Simulation summary

## LaYGa2O6 [I-42m]
GGA-PBE results
volume: 11.8 Å³ per atom